## Mg₂PdPtTe₂ [P-4m2, No. 115]
r2SCAN results
shear modulus: 26 GPa
Young's modulus: 72 GPa

## GdBO3 [P-1]
r2SCAN results
shear modulus: 54 GPa
Young's modulus: 138 GPa

## NaRh₂As₂ [I4/mmm, No. 139]
r2SCAN results
shear modulus: 16 GPa
Young's modulus: 43 GPa

## barium disilicate (BaSi₂O₅) [P-3, No. 147]
r2SCAN+rVV10 results
shear modulus: 18 GPa
Young's modulus: 48 GPa